{"formula": "Ba3Cr2O8", "sg": "C2", "xc": "r²SCAN+U", "D_calc [g/cc]": 5.24, "lab value": "Ba3Cr2O8 (hexagonal, R-3m): density 5.25 g/cm³ (298 K)"}
{"formula": "Th2N2Se", "sg": "P-3m1", "xc": "HSE", "theoretical direct band gap [eV]": 2.45}
{"formula": "Y₃Rh", "sg": "Pnma, no. 62", "xc": "r²SCAN", "magnetic moment [Bohr magnetons per atom]": 0.13}
{"formula": "Y₂Mn₃Cu", "sg": "R3̄m, no. 166", "xc": "r²SCAN+rVV10", "cell volume per atom [Å³ per atom]": 19.0}